DFT results

| Formula | Space group | Case | Theory | Remark | Mean diffusion coefficient of the melt's atoms at 1200 K, by ab initio dynamics [10⁻⁵ cm²/s] |
|---|---|---|---|---|---|
| orthorhombic LiZnGe3 | Pmc2_1, no. 26 | temperature: 1200, phases: melt | r2SCAN meta-GGA | with its light atoms made heavier | 6.8 |